Simulation summary

## rhombohedral Ca<sub>3</sub>Rh<sub>2</sub>(SeO<sub>3</sub>)<sub>6</sub> (R-3c, rhombohedral)
r2SCAN results
average net Bader charge per Ca atom: 1.68 e
average net Bader charge per Rh atom: 1.46 e
average net Bader charge per Se atom: 2.02 e
average net Bader charge per O atom: -1.12 e

## Pt9CuSb2 (P4/mmm)
r2SCAN results
average net Bader charge per Pt atom: -0.29 e
average net Bader charge per Cu atom: 0.45 e
average net Bader charge per Sb atom: 1.08 e